Simulation summary

1. La₂Au₆In in Fm-3m, lattice fixed to that of Sr₂Au₆In: vdW-DF3-opt2 (remark: doubtful) electronic DOS in a window of about ±0.2 eV centered on the Fermi energy 0.535 states/eV per atom
2. MgYRh2Ga2 in P-3m1: PBEsol C33 132.9 GPa, C44 59.72 GPa, Voigt-Reuss-Hill Poisson ratio ν_VRH 0.285, longitudinal wave velocity of the polycrystalline aggregate 4.969 km/s, transverse acoustic velocity vT in polycrystalline form 2.723 km/s, θD from elastic constants 350.3 K
3. YInCl₆ in C2/c: MACE-MPA-0+D3(BJ) (machine-learned potential) V/N 29 A^3/atom
4. FePd in Pm-3m: MACE-MPA-0 (machine-learned potential) (remark: not the ground state) V/N 14 A^3/atom
5. Nb₄B₂GeSe in P-6m2: MACE-MPA-0 (machine-learned potential) V/N 15 A^3/atom
6. Co3Ni5 in P4/mmm: PBEsol compression modulus 236 GPa
7. Pt₃Se₄Te₂ in Cm: r2SCAN+D3(BJ) a-axis length 12.25 angstrom, unit cell dimension b 3.851 angstrom, c-axis lattice parameter 8.399 angstrom, ρ_calc 9.727 g cm⁻³, ⟨dNN⟩ 2.561 angstrom, cell angle beta (conventional cell) 94.68 °
8. Al₅WCo₄ in P4/mmm: PET-OMat-S (machine-learned potential) (remark: without LO-TO splitting) ω_max(Γ) 413 cm-1